Calculated properties

According to r²SCAN, the Ni-doped Σ3 (111)[1-10] coherent twin grain boundary of fcc Rh (substituting for Rh, 3.2 solute atoms per nm²) has a shortest Ni-Rh distance of 2.65 Å, a Bader charge of the Ni solute of 0.28 e and an expansion normal to the boundary, relative to the clean one of -0.04 Å.